According to r2SCAN, an O atom (bonded to 3 In; 3.42 Å from the defect) at interstitial H (charge +1; as a hydroxyl; nearest metals Ga at 2.4 Å, In at 2.6 Å, In at 2.9 Å, In at 3.1 Å and In at 3.3 Å) in amorphous In-Ga-Zn-O (In:Ga:Zn = 10:1:1) (remark: not checked against measurements; a learned potential made the glass; includes a lasting rearrangement of the glass; without the cell's charged background, about 0.2 eV higher per unit of positive charge; with the core hole its sign may differ) has an initial-state chemical shift of the O 1s binding energy from its mean in the defect-free film of -0.40 eV and a defect-induced initial-state shift in the O 1s binding energy of the same atom of -0.05 eV. At the DD-PBE0 level, O interstitial in 5:1:6 (In:Ga:Zn) amorphous In-Ga-Zn oxide (at a site where it rests at charge 0 as a peroxide ion, with O bonded to In at 2.20 Å, In at 2.28 Å, In at 2.55 Å, and O bonded to In at 2.23 Å, In at 2.28 Å, Zn at 2.40 Å, Fermi level at the conduction band minimum, against ½O2) (remark: a learned potential made the glass; not checked against measurements, and a related check on crystals missed; one site in one model; includes a lasting rearrangement of the glass) shows a defect formation energy, q = -2 of -1.29 eV. At the RPBE on rescaled PBEsol geometries level, adsorbed atomic C on the (0001) surface of Ru [P63/mmc, No. 194] (hcp-hollow adsorption of C at the close-packed B ledge (triangular riser), binding to 1 Ru in the edge row and 2 in the terrace, line density 1/(8.1 Å), unreconstructed (01-19) vicinal face, terraces of mean width 10.5 Å bounded alternately by A and B ledges) (remark: not checked against measurements) shows a relative energy ΔE with respect to the most favorable terrace site of 0.25 eV. According to a mean-field microkinetic model on rev-vdW-DF2 (worse than guessing on published processes), thermal ALD of RuAl on Al-terminated RuAl(100) from RuF5, then AlH(CH3)2 (doses: 10 Pa for 2 s then 100 Pa for 10 s, with 5 s purges) (remark: this model missed its lab check; saturation is unsure, as dense layers rebuild the surface; by-products leave only because the model's crowding weakens their binding; self-limited growth, off the film's composition, with solid C favoured; may be a numerical spike; the outcome rests on a by-product's vapour pressure, which is very unsure; the cycles swing, perhaps falsely, and their mean is taken) has a net GPC (Al, 100 °C) of 0.00 atoms/nm² and a net GPC (Ru, 100 °C) of 6.3 atoms/nm². According to r2SCAN, BaRu2P2 [I4/mmm, No. 139] has an a of 4.034 Å and a lattice constant c of 12.248 Å. According to r2SCAN, interstitial H in non-crystalline In-Ga oxide of metal ratio In:Ga = 1:2 (simulation cell of 180 atoms, sample ID 4, Fermi level at the conduction band bottom, energies vs. ½H2) (remark: a learned potential made the glass; not checked against measurements; includes a lasting rearrangement of the glass) has an E_form at the most stable site (OH beside 2 trapped e⁻, q = -1) of 0.12 eV. At the r2SCAN-D4/SMD//B3LYP-D4 level, the aqueous cleavage of the Ga-Sb bond of Ga(OH)2(H2O)-SbH2 (a cluster model of GaSb) by HCl (3 further explicit waters, etchant at 1 mol/L, its parts already together, a path on which the metal first binds the new group) (remark: this method missed its lab check; includes the metal's uptake of water; the metal may hold too few waters) shows a ΔGRC relative to isolated reactants (T = 25 °C) of -32.5 kJ mol⁻¹, a ΔG_TS1 relative to the sum of the isolated reactants (Ga–Cl bond making, T = 25 °C) of -11.6 kJ mol⁻¹, a relative Gibbs energy of intermediate 1 (bond intact, new group other than H2O on the metal center, 25 °C, separated reactants = 0) of -51.4 kJ mol⁻¹, a free energy of the second transition state (2 hydrogen transfers) with respect to the isolated reactants at 25 °C of 39.4 kJ mol⁻¹, a Gibbs energy of the 2nd intermediate with respect to the infinitely separated reactants at 25 °C (bond retained, new group other than water coordinated to the metal) of 17.7 kJ mol⁻¹ and a Gibbs energy of the third transition state relative to the separated reactants (Ga-O forms and Ga-Sb breaks, 25 °C) of 24.7 kJ/mol. At the CCSD(T)//ωB97X-D3(BJ) level, the gas-phase ion-pair formation e⁻ + AlMeBr → AlMe⁺ + Br⁻ + e⁻ (remark: not checked against measurements) shows a minimum energy thermochemically required for the reaction at 0 K of 7.45 eV. According to optB88-vdW//rev-vdW-DF2, Ti(CH3)_ads → Ti(CH2)_ads + H_ads on aluminum-terminated Al3Ti(110) (remark: this method puts whole depositions too far uphill; the program warned about an electronic state) has a ΔEr (each adsorbed species calculated separately) of 0.16 eV. According to a collision-limit estimate on r2SCAN-D4//PBE0-D3(BJ), the gas-phase reaction GeH3(NH2) → GeH2(NH2) + H (remark: not checked against measurements) has a log10 k∞ (s⁻¹), upper bound, 200 °C of -19.1, a log10 k∞ (s⁻¹), upper bound, 300 °C of -12.9 and a log10 k∞ (s⁻¹), upper bound, 400 °C of -8.5. According to r2SCAN (VASP), Si on P's site at the antiphase boundary on (110) in GaP [F-43m, No. 216] (after in-plane rigid-body translation from the ideal structure, charge state -1, relative to the same site in the bulk) (remark: not checked against measurements; the reference site may not be converged) has a site energy at 1.0 Å from the fault center with 1 P and 3 Ga neighbors of -0.522 eV, a relative energy of the site adjacent to 4 gallium atoms at a distance of 2.9 Å from the middle of the fault of 0.075 eV, a relative energy of the site adjacent to 4 gallium atoms at a distance of 4.8 Å from the middle of the fault of -0.023 eV and a relative energy of the site adjacent to 4 gallium atoms at a distance of 6.8 Å from the middle of the fault of 0.050 eV. According to PBE0-D3(BJ)//ωB97X-D3(BJ), the encounter complex in the gas-phase addition reaction of MoO2F2 with H2O yielding MoO(OH)2F2 (total electron spin 0) (remark: not checked against measurements) has an enthalpy relative to the separated reactants at 298 K of -43.9 kJ mol⁻¹. According to r2SCAN, an O atom (bonded to 2 In and 2 Zn at 2.01 to 2.23 Å) in amorphous In-Ga-Zn oxide (In:Ga:Zn = 3:1:2) (defect-free, quenched sample 7) (remark: such values missed their lab check; a learned potential made the glass) has a C_Q(¹⁷O) of 1.58 MHz and a quadrupole asymmetry parameter η of 0.56. At the HISS level, interstitial O in non-crystalline In-Ga oxide of metal ratio In:Ga = 3:1 (O_a–O_b peroxo species when q = 0, r(O_a–In) = 2.11, 2.13 Å, r(O_b–In) = 2.12 Å, r(O_b–Ga) = 2.14 Å) (remark: a learned potential made the glass; not checked against measurements, and a related check on crystals missed; one site in one model; includes a lasting rearrangement of the glass) shows a (0/-2) thermodynamic transition level below the conduction band edge of 1.03 eV and a (0/-2) thermodynamic transition level above the valence band edge of 2.16 eV. At the r2SCAN level, S at an Al site of the [001] Σ5 (310) symmetric tilt grain boundary in θ-CuAl2 (one impurity atom per 0.91 nm²) (remark: not checked against measurements) shows a Rice-Wang change in work of separation per solute atom, solute at its most stable site on either fracture surface (negative if embrittling) of -1.09 eV, a change in ideal work of separation per area, solute in its most stable free-surface site on either side of -0.19 J/m^2 and a solute segregation energy to the free surface of CuAl2, substitutional bulk reference, most favourable site on either fracture surface (negative favours segregation) of -2.11 eV. According to r2SCAN, a free-standing 1.24 nm thick (100) film of CoSi2 [Fm-3m] (9 atomic layers, both faces Si-terminated, with 7.1 F atoms/nm² adsorbed in an ordered layer on the top face) (remark: this method missed its lab check on elements' work functions) has a (Φ_top + Φ_bottom)/2 of 5.42 eV. At the HSE06 + one-dimensional multiphonon theory level, hafnium replacing aluminum (Hf_Al) in sapphire (Al2O3) (spin-polarized, total moment 1 μB at charge state 0 and 0 μB at charge state -1) (remark: one vibration describes it poorly; such values missed their lab check badly, and real capture can be far faster) shows a direct nonradiative multiphonon electron capture cross section at T = 300 K, initial charge state 0 of 8.6e-22 cm², a direct nonradiative multiphonon electron capture cross section at T = 450 K, initial charge state 0 of 2.5e-19 cm², a nonradiative electron capture coefficient at 300 K, direct multiphonon emission, for a center initially in charge state 0 of 1.6e-14 cm³/s and a thermal activation energy of σn near 300 K, electron capture at q = 0 of 0.43 eV. According to r2SCAN+rVV10, wurtzite GaN with Ca on 16.7% of the cation sites and Si on 16.7% of the cation sites (stress-free, one quasi-random Ga32Ca8Si8N48 cell) has an average Born dynamical charge of N transverse to the c axis of -2.68 e and a mean transverse (Born) effective charge Z*T of N for displacement and polarization along c of -2.76 e. At the CCSD(T)//ωB97X-D3(BJ) level, the gas-phase dissociation SeMe(iPr) → SeMe + iPr (remark: not checked against measurements) shows a BDE at 0 K of 2.56 eV. At the HSE06 level, Cr on Ga's site in beta-Ga2O3 [C2/m] (on the 4i site with 6 O neighbours at a mean 2.00 Å) (remark: this method missed its lab check on levels) shows a free-to-bound emission linewidth at 300 K (electron capture in charge state +1) of 0.71 eV. According to r2SCAN+rVV10, the removal of one surface atom as SiCl4(g) on (010)-oriented NiSi (Pnma axes, b shortest) with 14.2 chlorine atoms per square nanometer adsorbed on its previously bare surface (surface area of 1.13 nm² per cell) (remark: not checked against measurements; a rebuilt layer, which a real surface needn't reach; an upper bound; the starting surface has a lower form) has an E_removal (easiest site found, any ligands from the surface) of 0.83 eV. At the ωB97M-V//r2SCAN+rVV10 level, the ligand transfer F* + AlCl(CH3)2 → Cl* + AlF(CH3)2, which hands Cl to a top Sc atom (originally bonded to 5 F) on ScF3(100), fivefold site (surface area of 1.62 nm² per cell) (remark: not checked against measurements) shows a pre-reaction adsorption energy, negative for a bound state of -2.32 eV and an energy of reaction between the separated reactants and the separated products of -0.23 eV. According to HSE06-D3(BJ)//r2SCAN+rVV10, the reaction SiH4(g) → SiH3* + H* (dissociative adsorption; SiH3 goes to the N atom and H to the Ga atom) at two top atoms that surface each other across a trough (bare Ga and bare N) on clean (10-10) surface of GaN (A = 1.32 nm² per surface cell) (remark: not checked against measurements) has an adsorption energy prior to reaction, negative for binding of -0.57 eV and an energy of reaction, from isolated reactants to product of -2.00 eV. At the RPBE//rev-vdW-DF2 level, MoF5* on F-precovered Mo(110), 7.1 F nm⁻² (in-plane cell area 1.12 nm²) (remark: the same calculation in rev-vdW-DF2 missed its lab check on clean surfaces; the layer rearranges into a higher form than its reference, and a lower one may exist; it may split as it lands; an adsorbed state may be short-lived) shows a change in adsorption energy relative to the clean surface (positive = weaker binding) of 1.10 eV. At the HSE06 on r2SCAN geometries level, an O atom (bonded to 4 In; 2.74 Å from the defect) at an O vacancy holding two H (charge +2; as one H on metal and a hydroxyl; the missing O was bonded to 4 In; nearest metals In at 2.1 Å, In at 2.2 Å, In at 2.3 Å, In at 2.7 Å and In at 3.6 Å) in amorphous In-Ga-Zn-O (In:Ga:Zn = 4:1:1) (remark: such values missed their lab check; a learned potential made the glass; includes a lasting rearrangement of the glass) shows a C_Q(¹⁷O) of -1.41 MHz. At the r2SCAN level, an extra Al atom in amorphous Pd80Si20 (relaxed from the largest voids, mean over sites) (remark: not checked against measurements; a learned potential made the glass; other atoms move most in some hops) shows a solution energy at the saddle point of the lowest-barrier hop, relative to bulk Al of -0.73 eV. According to B2GP-PLYP-D3(BJ)//ωB97X-D3(BJ), the gas-phase dissociative ionization e⁻ + MgCl(NHMe) → MgCl + NHMe⁺ (rearranged) + 2 e⁻ (remark: not checked against measurements) has a minimum energy thermochemically required for the reaction at 0 K of 9.05 eV. At the ωB97M-V/SMD//B3LYP-D4 with 12 explicit outer waters plus a DLPNO-CCSD(T) correction found without them level, the aqueous equilibrium [Sb(OH)5(H2O)] ⇌ [Sb(OH)6]⁻ + H⁺ (remark: the same calculation in ωB97M-V/SMD missed its lab check; the method's mean absolute error on like measurements is 1.9 log units) shows a −log Ka at 25 °C of 3.6. According to LC-ωPBE-D3(BJ)/SMD//B3LYP-D4 with no outer waters and a literature proton hydration energy, the formation of [Ga(C3H2O4)(H2O)4]⁺(aq) from [Ga(C3H3O4)(H2O)5]²⁺(aq) with release of H⁺ and H2O into solution (ligand, in any protonation state: malonate) (remark: the same calculation in ωB97M-V/SMD missed its lab check; the method's mean absolute error on like measurements is 4.1 log units) has a −log Ka at 25 °C of -3.5. At the r2SCAN+rVV10 on r2SCAN geometries level, the recoil ejection of GeH2 from the surface of Si0.5Ge0.5(100)-(2×1), with one H on each dimer atom, then modified (added HF: 2.4 per nm²) (kick along the outward normal to the group GeH2 as a whole, which has 1 Ge-Si and 1 Ge-Ge bonds to the surface and whose Ge lies 2.98 Å below the highest atom, 1.22 nm² cell at 0 K) (remark: not checked against measurements) shows an unrelaxed binding energy of GeH2 (cost of removal as a neutral unit, all atoms fixed) of 4.61 eV. According to ωB97M-V/SMD//B3LYP-D4 with no outer waters, the complexation equilibrium [Co(H2O)6]²⁺ + C5H10NO2S⁻ ⇌ [Co(C5H10NO2S)(H2O)3]⁺ + 3 H2O in water (ligand, in any protonation state: L-methioninate) (remark: this method missed its lab check; the method's mean absolute error on like measurements is 8.1 log units) has a log10 of the stability constant at 25 °C of 15.8 and a standard molar Gibbs energy of reaction at 25 °C of -90.3 kJ mol⁻¹. At the rev-vdW-DF2//r2SCAN+rVV10 level, the removal of one surface atom as TiCl4(g) on initially bare TiN(100), after replacing 5.6 N per nm² by 3 Cl each (0.71 nm² cell) (remark: not checked against measurements; a rebuilt layer, which a real surface needn't reach; an upper bound) shows an E_removal (easiest site found, any ligands from the surface) of 2.16 eV.